| Crystal | Case | Theory | Remark | BE(As 3d5/2) relative to E_vac of the surface prior to adsorption (single-line experimental calibration) [eV] |
|---|---|---|---|---|
| bare (110) face of GaAs | surface As atom (bonded to 3 Ga, and to W of the adsorbate; 0.2 Å below the adsorbate-free surface's top heavy atom) beside intact adsorbed WF6, coverage 0.74 per nm² | HSE06 ΔSCF on r2SCAN+rVV10 geometries | its lab check passed, but had no case like this; its calibration, in a metal, may not carry over | 46.01 |